Simulation summary

freestanding Hf0.5Zr0.5O2 membrane with (111) faces and 5 cation layers, derived from the monoclinic P21/c polymorph, Hf and Zr in alternate planes, with 1 HF taken up on each face per 49 Å² cell
functional: LDA on r²SCAN+rVV10 geometries
remark: not checked against measurements; sensitive to the arrangement of H
abs. face-to-face vacuum-level offset: 0.02 eV